Computed values

When MgZnS2 (P-4m2, #115) (at 300 K) is calculated with r2SCAN, the median MFP of heat-carrying phonons is 98 nm, the median heat-carrier speed is 2.9 km/s and the τ_median of heat-conducting phonons is 30 ps.

We ran r2SCAN+U on BaNiF5 (P2_12_12_1, #19) (at 600 K) and found that its median MFP of heat-carrying phonons is 6.4 nm, its median heat-carrier speed is 2.1 km/s and its τ_median of heat-conducting phonons is 2.8 ps.

We ran r2SCAN on BaY2MgO5 (Immm, #71) (at 300 K) and found that its median MFP of heat-carrying phonons is 5.9 nm, its median heat-carrier speed is 3.0 km/s and its τ_median of heat-conducting phonons is 2.8 ps.

We ran r2SCAN+U on FeP3O11 (C2/c) (at 600 K) and found that its median MFP of heat-carrying phonons is 5.7 nm, its median heat-carrier speed is 2.5 km/s and its τ_median of heat-conducting phonons is 2.4 ps.

When ScZrMoO6 (P42nm) (at 600 K) is calculated with r2SCAN+U, the median MFP of heat-carrying phonons is 4.5 nm, the median heat-carrier speed is 3.7 km/s and the τ_median of heat-conducting phonons is 1.3 ps.

We ran r2SCAN+U on ZnCo2SbO6 (P1, #1) (at 300 K) and found that its median MFP of heat-carrying phonons is 37 nm, its median heat-carrier speed is 3.3 km/s and its τ_median of heat-conducting phonons is 10 ps.

We ran r2SCAN on La2SiO4Te (Pbcm, #57) (at 600 K) and found that its median MFP of heat-carrying phonons is 5.1 nm, its median heat-carrier speed is 2.0 km/s and its τ_median of heat-conducting phonons is 3.2 ps.

When TeSe5 (C2, #5) (at 300 K) is calculated with r2SCAN+rVV10, the median MFP of heat-carrying phonons is 14 nm, the median heat-carrier speed is 1.7 km/s and the τ_median of heat-conducting phonons is 8.0 ps.